{"formula": "GaN:S (P63mc, [S] = 1.2×10²¹ cm⁻³, 2.78% of N sites)", "case": "neutral dopants in a periodic supercell, lattice constants fixed at the undoped r2SCAN values, 3m site symmetry", "xc": "r2SCAN meta-GGA", "remark": "not checked against measurements", "average distance from S to its nearest neighbors [Å]": 2.245, "smallest first-neighbour distance around sulfur [Å]": 2.239, "maximum S–ligand bond length [Å]": 2.264, "displacement Δr of S relative to the host lattice site [Å]": 0.03, "avg. NN bond length of the replaced host atom (undoped) [Å]": 1.948}
{"formula": "GaN (P63mc) with S on 6.25% of the N sites (2.7×10²¹ cm⁻³)", "case": "periodic array of neutral dopants, at the undoped r2SCAN lattice, site symmetry 3m", "xc": "r2SCAN meta-GGA", "remark": "not checked against measurements", "average distance from S to its nearest neighbors [Å]": 2.248, "smallest first-neighbour distance around sulfur [Å]": 2.245, "maximum S–ligand bond length [Å]": 2.257, "displacement Δr of S relative to the host lattice site [Å]": 0.01, "avg. NN bond length of the replaced host atom (undoped) [Å]": 1.948}